DFT-PBE run on V2HfMoO8 (Cmmm, #65), Ti_V center, 1 in 4 finished: substitution energy = -2.05 eV
PET-OMat-S (machine-learned potential) run on Bi2InSbS2Te4, Mg_Bi center (site 2 of 2) in a sheet, 1 in 4 finished: substitution energy = -1.01 eV
DFT (LDA) run on Si2GeSn (Pmm2), V substituting for Si (next to 2 Si and 2 Sn), under -2.4% of biaxial strain in the (001) plane ({001} on the underlying tetragonal axes), 1 in 16 (remark: doubtful) finished: substitution energy = 2.78 eV
optB88-vdW run on HfPt2SeTe5 (P3m1), P substituting for Te (site 4 of 5), 1 in 20 (remark: doubtful: it includes the strain energy of another functional's geometry) finished: substitution energy = 0.35 eV
DFT-PBEsol run on TiNbAlC (P-6m2, #187), Si_Al center (next to 6 Al and 6 Nb), 1 in 8 finished: substitution energy = -0.15 eV
DFT (LDA) run on YSc2Ga2N5 (R-3m, #166), Cd_Ga center, 1 in 6 (remark: doubtful: it includes the strain energy of another functional's geometry) finished: substitution energy = 2.49 eV
MACE-MPA-0 (machine-learned potential) run on germanium nitride (Ge3N4) (I-43d, #220), C_N center, 1 in 16 finished: substitution energy = 2.12 eV
SCAN run on cubic strontium fluoride, Ag_Sr center, 1 in 8 (remark: doubtful: it includes the strain energy of another functional's geometry) finished: substitution energy = 9.44 eV
PBE+D3(BJ) run on WSSe (P3m1, #156), As_S center (site 3 of 4), 1 in 12 finished: substitution energy = 2.00 eV
r2SCAN+rVV10 run on Si7C (P-1, #2), B_C center, 1 in 4 finished: substitution energy = -0.69 eV
DFT-PBE run on PbMnO4 (Cmmm), Cr substituting for Mn, under -1.2% of biaxial strain in the (001) plane ({001} on the underlying tetragonal axes), 1 in 4 finished: substitution energy = -0.58 eV
DFT-PBE run on Zr2CN (P-3m1, #164), B_C center (site 2 of 2), 1 in 9 finished: substitution energy = 1.10 eV
PW91 run on ordered CoSi0.25Ge0.75 (R3, #146), Ga_Si center, 1 in 4 (remark: doubtful: it includes the strain energy of another functional's geometry) finished: substitution energy = 0.38 eV
MACE-MPA-0 (machine-learned potential) run on La2AuAgSb4 (P-4m2), Cu substituting for Ag, 1 in 4 finished: substitution energy = 0.18 eV
r2SCAN+SOC run on TiAgZn3P4 (P-43m), Te substituting for P, 1 in 16 (remark: doubtful: it includes the strain energy of another functional's geometry) finished: substitution energy = -0.92 eV
PBE+D3(BJ) run on BiSbBr6 (R3, #146), Pb_Bi center, 1 in 4 finished: substitution energy = 0.66 eV
DFT-PBEsol run on FeNi3B4 (Pm, #6), Mo_Fe center, 1 in 4 finished: substitution energy = 0.46 eV
TPSS run on Hf2NbCN2 (P3m1, #156), Mo_Hf center (next to 6 N), 1 in 8 (remark: doubtful: it includes the strain energy of another functional's geometry) finished: substitution energy = 3.21 eV
DFT-PBE run on A15 Nb3Ga, W_Nb center, 1 in 24 finished: substitution energy = 0.42 eV
DFT-PBE run on BaPtSi (P2_13, #198), Au_Pt center, 1 in 8 finished: substitution energy = 0.85 eV
PET-MAD-S 1.6 (machine-learned potential) run on Na2Ge2Se5 (Cmcm, #63), As_Se center (site 2 of 5), 1 in 20 finished: substitution energy = 2.24 eV
DFT-PBEsol run on HfNbCN (R3m, #160), Bi_Nb center, 1 in 7 finished: substitution energy = 6.37 eV
DFT-PBE run on PtSeTe (P-3m1, #164), Rh_Pt center (next to 6 Te), 1 in 8 finished: substitution energy = -0.11 eV
DFT-PBEsol run on Ba2LaNbO6 (C2/m, #12), Ti_La center, 1 in 4 finished: substitution energy = 0.87 eV